Calculated properties

| Compound | Space group | Method | Result |
|---|---|---|---|
| Ca2PtAu | Fm-3m | HSE12s | calculated bandgap energy 0.00 eV |
| Sc3Y2GaN6 | P3m1 | PET-MAD-S 1.6 (machine-learned potential) | E_f -1.66 eV atom⁻¹ |